{"compound": "ZrHf5N4O6", "space_group": "Cm, #8", "method": "HSE06 hybrid DFT", "calculated widest gap in the density of states around EF [eV]": 4.280, "calculated electronic gap between occupied and empty levels [eV]": 4.280}
{"compound": "Zr5Ru", "space_group": "P4/mmm", "system": "neutral Ru vacancy, 24-atom cell, Zr-rich", "method": "r2SCAN meta-GGA", "E_f [eV]": 0.8}
{"compound": "Pt5Ba8", "space_group": "Amm2, #38", "system": "neutral Ba vacancy (4-fold site), 26-atom cell, Pt-rich", "method": "r2SCAN meta-GGA", "E_f [eV]": 0.2}
{"compound": "InScSe2", "space_group": "R3m, #160", "system": "(11-20) surface, 9.6 Å film", "method": "HSE06 hybrid DFT", "E_vac − E_CBM [eV]": 3.6}
{"compound": "rock salt KBr", "method": "evGW0@PBEsol", "strong-absorption onset (α = 10 μm⁻¹) [eV]": 7.530, "reflectivity R(λ = 589 nm) [%]": 4.677, "refractive index at a wavelength of 589 nm": 1.552, "k (589 nm)": 0.000, "refractive index at a wavelength of 193 nm": 1.763, "k (193 nm)": 0.000, "experimental value": "refractive index 1.53"}
{"compound": "SrCd2", "space_group": "Imma", "system": "(110) surface, 8.5 Å film", "method": "r2SCAN meta-GGA", "average distance from each atom to its closest neighbor [Å]": 3.060, "separation of the film's two opposite outermost atomic planes [Å]": 7.565, "shortest interatomic contact [Å]": 2.893}
{"compound": "In8P6AsSb", "space_group": "Amm2", "system": "neutral Sb-on-In antisite (next to 1 As, 2 P and 1 Sb), 32-atom cell, from the pure elements", "method": "HSE06 hybrid DFT", "remark": "doubtful: it includes the strain energy of another functional's geometry", "E_f [eV]": 2.3}
{"compound": "Ga2CuTe4", "space_group": "I-42m, #121", "method": "vdW-DF-cx", "average DOS within approximately ±0.2 eV of the Fermi level [states/eV per atom]": 0.481}
{"compound": "TlAsSe3", "space_group": "P2_1, #4", "system": "neutral As vacancy, 40-atom cell, from the pure elements", "method": "r2SCAN meta-GGA", "E_f [eV]": 1.2}
{"compound": "Sn2Au2CuAg", "space_group": "Cmme, #67", "system": "(110) surface, 10.6 Å film", "method": "DFT (PBEsol)", "calculated electronic band gap [eV]": 0.0}
{"compound": "BaFeSi3", "space_group": "I4mm", "system": "(100) surface, 12.7 Å film", "method": "HISS", "remark": "doubtful: it includes the strain energy of another functional's geometry", "specific surface energy [J m-2]": -1.0}
{"compound": "CuAgAuY3Mg3", "space_group": "P3, #143", "system": "neutral B at an interstitial site, 27-atom cell, from the pure elements", "method": "DFT-LDA", "remark": "doubtful: it includes the strain energy of another functional's geometry", "E_f [eV]": 0.7}
{"compound": "Zn3NiPt2La3", "space_group": "P-62m, #189", "system": "neutral Pt self-interstitial, 27-atom cell, from the pure elements", "method": "DFT (PBEsol)", "E_f [eV]": -0.3}
{"compound": "chalcostibite CuSbS2", "space_group": "Pnma, #62", "method": "r2SCAN+rVV10", "calculated widest gap in the density of states around EF [eV]": 0.934, "calculated electronic gap between occupied and empty levels [eV]": 0.934, "experimental value": "band gap 1.5 eV"}
{"compound": "Cu4Au8Ba", "space_group": "C2/m, #12", "system": "In substitutional on Au (14-fold site), 1 in 16", "method": "DFT (PBEsol)", "energy of substitution [eV]": -0.2}
{"compound": "SrMoF6", "space_group": "I4/m", "system": "(110) surface, 13.0 Å film", "method": "BEEF-vdW", "remark": "doubtful", "electron work function [eV]": 5.1}
{"compound": "VNb2N3", "space_group": "R32, #155", "method": "vdW-DF-cx", "average DOS within approximately ±0.4 eV of the Fermi level [states/eV per atom]": 0.193}
{"compound": "Al2Ir3Mn", "space_group": "P-3m1, #164", "method": "MACE-MPA-0 (machine-learned potential)", "remark": "without LO-TO splitting", "highest phonon wavenumber at q = 0 (without LO–TO splitting) [cm⁻¹]": 314}
{"compound": "SnMg4Sr2Ge3", "space_group": "P-4m2, #115", "system": "neutral Ge vacancy (5-fold site), 30-atom cell, from the pure elements", "method": "r2SCAN meta-GGA", "E_f [eV]": 2.3}
{"compound": "Mo3Ti5", "space_group": "P4/mmm, #123", "system": "(110) surface, 9.0 Å film", "method": "DFT (PBEsol)", "average DOS within approximately ±0.2 eV of the Fermi level [states/eV per atom]": 1.435}
{"compound": "GaCl", "space_group": "C2/m, #12", "system": "ultrathin sheet, 3 layers", "method": "HSE06+D3", "conduction-band effective mass [m_e]": 0.51}
{"compound": "BaPd2SnSb", "space_group": "P4/nmm", "system": "neutral Ba vacancy, 30-atom cell", "method": "DFT (PBEsol)", "average DOS within approximately ±0.4 eV of the Fermi level [states/eV per atom]": 0.545}
{"compound": "PdLa2Ge2", "space_group": "C2/m, #12", "system": "(010) surface, 4.4 Å film", "method": "HSE06 hybrid DFT", "remark": "doubtful: it includes the strain energy of another functional's geometry", "specific surface energy [J m-2]": 1.1}
{"compound": "IrMo2ReTa4", "space_group": "Pmmm, #47", "method": "DFT-LDA", "formation energy per atom [eV per atom]": -0.4}
{"compound": "ilmenite-type ZnSiO3", "space_group": "R-3", "system": "As substituting for Si, 1 in 8", "method": "r2SCAN meta-GGA", "total magnetization of the cell [μ_B]": 1, "largest atomic spin magnetic moment [μ_B]": 0.259}
{"compound": "Cd7S4Se2Te", "space_group": "R3m, #160", "system": "neutral Se vacancy (site 2 of 2), 42-atom cell", "method": "HISS+SOC", "calculated widest gap in the density of states around EF [eV]": 0.737, "calculated electronic gap between occupied and empty levels [eV]": 0.737}
{"compound": "double perovskite NbAlSr2O6", "system": "Pd substitutional on Nb, 1 in 4", "method": "r2SCAN+rVV10", "energy of substitution [eV]": 10.7}
{"compound": "Mg3Zn4O7", "space_group": "Imm2", "method": "MS-B86bl", "calculated widest gap in the density of states around EF [eV]": 1.831, "calculated electronic gap between occupied and empty levels [eV]": 1.831}
{"compound": "Cu2Sr5O8", "space_group": "I4/mmm, #139", "system": "neutral B at an interstitial site, 45-atom cell", "method": "MS1", "remark": "doubtful: the moment doesn't fit the electron count, so bands are partly filled on this k-mesh", "total magnetization of the cell [μ_B]": 0.778, "largest atomic spin magnetic moment [μ_B]": 0.229}
{"compound": "Ni4Pt3", "space_group": "Immm, #71", "method": "MACE-MPA-0 (machine-learned potential)", "formation energy per atom [eV per atom]": -0.1}
{"compound": "Ag2BaGe2", "space_group": "I4/mmm, #139", "system": "(100) surface, 6.8 Å film", "method": "r2SCAN+SOC", "average DOS within approximately ±0.2 eV of the Fermi level [states/eV per atom]": 0.418}
{"compound": "PdZn3Pu2", "space_group": "R-3m, #166", "method": "HSE06 hybrid DFT", "remark": "not the ground state", "average DOS within approximately ±0.4 eV of the Fermi level [states/eV per atom]": 0.506, "spin polarization near the Fermi level [%]": 8.88, "largest atomic spin magnetic moment [μ_B]": 4.966}